With DD-RSH-CAM, we obtain for interstitial Ar (Ar_i) in 3R-MoS2 (remark: a lower state may be missing; this method missed its lab check) a sole stable charge state of 0.00 e.
Calculations on a pair made of a N vacancy and a substitutional Ca impurity at the Al site (VN–CaAl) in AlN (lowest-energy configuration for each charge state) with DD-r2SCAN (remark: not checked against measurements) yield an Ω_rel at q = 0 of 8.8 Å^3, a slope of the defect formation energy versus biaxial strain in the (001) plane (tensile positive) for charge state 0 of -235 meV/%, a strain derivative of the defect formation energy for uniaxial stress along [100] (tensile strain positive), charge state 0, minimum over defect orientations of -99 meV/% and a strain derivative of the defect formation energy for uniaxial stress along [100] (tensile strain positive), charge state 0, maximum over defect orientations of -52 meV/%.
With HSE06, we obtain for Os on Hf's site in monoclinic HfO2 [P21/c] (charge -1, spin 1/2, about C1 symmetry) a total spin population on the Hf atoms of 0.01 electrons, a total spin population on the O atoms of 0.17 electrons and a total spin population on the Os atoms of 0.82 electrons.
Calculations on cleavage along a (001) plane doped with Ru at Mo sites in MoSi2 [#139] (C11b structure, 2.44 Ru per nm² or 1 per 4 primitive cells of the plane, charge-neutral cell, cleaved between atomic planes 1.33 Å apart, Si-terminated on both sides) with RPBE on rescaled r2SCAN geometries (remark: not checked against measurements) yield a W_sep(with Ru) − W_sep(pure) per Ru atom for rigid cleavage of -0.73 eV, a peak cohesive stress in unrelaxed cleavage, approximated by the stress at r2SCAN's peak-stress opening of 31.2 GPa and an estimated change in peak cohesive stress (σ_max − σ_max,pure)/σ_max,pure at the r2SCAN peak-traction opening of -3.2 %.
Calculations on a 2-atom Al nanocluster on the (101) face of α-cristobalite SiO2 carrying 2.4 Me3SiO groups/nm² and 2.4 OH groups/nm² (most stable structure located, not reacted with the substrate) with HSE06+D3(BJ)//r2SCAN+rVV10 (remark: the same calculation in r2SCAN+rVV10 missed its lab check; may include a change of the surface itself; an atom lies within the surface) yield an E_bind per atom, free-atom reference (positive = stable) of 1.23 eV.
Calculations on a pair made of a substitutional Ti impurity at the Si site and a substitutional Mg impurity at the Si site (TiSi–MgSi) in 4H-SiC [#186] (4H polytype, charge -1, spin 1/2, on the quasi-cubic site of Si and the quasi-cubic site of Si, about C1 symmetry, nucleus: Ti with 4 C at 1.92 to 2.03 Å, part of the defect, 4.97 Å from the atom with the most spin) with HSE06 (remark: transition-metal guests' couplings missed their lab check; the orbital term is left out, and may be large) yield an axial component of the ⁴⁷Ti hyperfine tensor, (A∥ − a_iso)/2 of 0.51 MHz.
With RPBE, we obtain for diffusion of the pair of substitutional Si and a vacancy on Cu sites along the (112)[1-10] symmetric tilt grain boundary in θ-CuAl2 (remark: not checked against measurements; a path might leave an antisite behind; a lower path may exist) a migration activation energy E_a,m parallel to [1-10] of 1.77 eV, a migration activation energy E_a,m parallel to [11-1] of 1.61 eV, a lowest activation energy for migration along the boundary minus that in the bulk of 0.72 eV and a migration barrier in the easiest direction minus the bulk's, plus the segregation energy of 0.38 eV.
Calculations on one Cl atom replacing one O atom in amorphous Ga-Zn oxide (Ga:Zn atomic ratio 1:1) (charge +1, as a chloride ion, with Cl bonded to Ga at 2.25 Å, Zn at 2.38 Å) with r2SCAN (remark: a learned potential made the glass) yield a harmonic wavenumber of the highest localised defect vibration (host immobilised) of 301 1/cm and an atoms-in-molecules (AIM) charge on that chlorine atom of -0.63 e.
Calculations on an O atom (bonded to 4 Zn; 3.06 Å from the defect) at interstitial H (charge -1; as H on metal; nearest metals Zn at 1.6 Å, Zn at 1.7 Å, Zn at 2.7 Å, In at 2.9 Å and Zn at 3.2 Å) in a-In-Zn-O (cation ratio In:Zn = 1:3) with HSE06 on r2SCAN geometries (remark: such values missed their lab check; a learned potential made the glass; usually not the lowest form at this charge; includes a lasting rearrangement of the glass; the sign means little, as η is near 1) yield a ¹⁷O NMR quadrupolar coupling parameter C_Q of 1.27 MHz.
With HSE06, we obtain for an O vacancy near the interface of amorphous Al2O3 on bixbyite In2O3(001) (3.1 Å into the amorphous Al2O3 from interface 2, at a site bonded to 3 Al) (remark: one site in one model) a net spin moment, q = +2 of 0.00 μ_B and a nearest Al–Al spacing across the vacancy for q = +2 of 4.05 Å.
With r2SCAN+rVV10//rev-vdW-DF2, we obtain for CH2CN* dissociation to CHCN* + H* on the RuAl(110) surface exposing both Al and Ru (remark: the same calculation in rev-vdW-DF2 missed its lab check; the slab's lower magnetic state isn't used) a forward activation barrier from the adsorbed reactant of 0.88 eV.
With transition-state theory with Eckart tunneling on ωB97M-V//ωB97X-D3(BJ), we obtain for the gas-phase silylation SnCl2 + SiHCl3 → Sn(SiCl3)Cl + HCl (remark: not checked against measurements) a log10(k_∞/cm³ molecule⁻¹ s⁻¹) at 100 °C of -34.4, a log10(k_∞/cm³ molecule⁻¹ s⁻¹) at 200 °C of -30.2, a log10(k_∞/cm³ molecule⁻¹ s⁻¹) at 300 °C of -27.5 and a log10(k_∞/cm³ molecule⁻¹ s⁻¹) at 400 °C of -25.5.
Calculations on the complex between the products ScH2Cl and HCl of the gas-phase ScHCl2 + H2 protolysis (singlet state) with ωB97M-V//ωB97X-D3(BJ) (remark: not checked against measurements) yield a H(298 K) − ΣH(free reactants, 298 K) of 158.5 kJ mol⁻¹.
Calculations on a substitutional Hg impurity at the Ti site (HgTi) in antiferrodistortive SrTiO3 (charge -2, atom: Sr with 12 O at 2.59 to 3.02 Å, 3.3 Å from the defect) with r2SCAN ΔSCF (remark: such values missed their lab check, which had only other elements) yield a Sr 3d core-level shift (CLS) referenced to the ideal bulk crystal of 0.26 eV, an initial-state contribution to the Sr 3d core-level shift relative to the perfect crystal of 0.28 eV and a core-hole screening component of the strontium 3d XPS chemical shift vs. the defect-free crystal of -0.02 eV.
Calculations on the band of the umbrella of CH3 bonded to C (mixed with the antisymmetric deformation of CH3 bonded to C; the higher in wavenumber of 2 such; one mode per cell) at the reacting site before the step Et* + H* → C2H6 (earlier: C2H6 dissociates at a bond to H) on bare (110)-oriented Mo (simulation cell of 1.1 nm²) with r2SCAN+rVV10 (remark: such values missed their lab check in r2SCAN+rVV10) yield an ω_harm of 1570 1/cm and a harmonic frequency with H replaced by D of 1160 1/cm.
With HISS, we obtain for C_Si near the 4H-SiC(11-20)/SiO2 interface (6.8 Å on the 4H-SiC side of interface 1) (remark: one site in one model; shallow levels aren't counted) a most stable charge state from the VBM to the CBM of 4H-SiC of 0.00 e.